DFT results

(100) O9 P2 Sr1 V2 surface in Pnma, #62, terminated by Sr over O, a half-occupied layer of O and P / r²SCAN+U / specific surface energy 1.4 J m⁻²
ordered Ga0.5Al0.5N in I-42d, #122 / r²SCAN / NN Al–N separation 1.89 Å / NN Ga–N separation 1.95 Å